Within PBEsol, NaAgAl$_{2}$S$_{4}$ (C2/m, no. 12) (under an applied pressure of 1 GPa) is found to have a calculated minimum direct band gap of 2.278 eV.